N<sub>2</sub>H<sub>4</sub> adsorbed on the Ir(111) surface with 1.9 preadsorbed EtCp ligands per nm² (A = 1.61 nm²) was studied in RPBE//rev-vdW-DF2 (remark: the same calculation in rev-vdW-DF2 missed its lab check on clean surfaces; the clean surface's cell may differ in width), where its change in adsorbate binding energy from the clean surface (positive = weakened, negative = strengthened) equals 0.22 eV.
OOH on Rh(111) with 9.9 preadsorbed CO per nm² (A = 1.01 nm²) was studied in RPBE//rev-vdW-DF2 (remark: the same calculation in rev-vdW-DF2 missed its lab check on clean surfaces; an adsorbed state may be short-lived; a bond is so stretched that an adsorbate may be little more than its pieces; includes a transfer of charge that depends on the cell, and is probably overstated), where its change in adsorbate binding energy from the clean surface (positive = weakened, negative = strengthened) equals 0.81 eV.
HCOOH on Mo(110) with 1.7 preadsorbed C<sub>6</sub>H<sub>6</sub> per nm² (A = 1.75 nm²) was studied in rev-vdW-DF2 (remark: this method missed its lab check on clean surfaces; the clean surface's cell may differ in width), where its change in adsorbate binding energy from the clean surface (positive = weakened, negative = strengthened) equals 0.01 eV.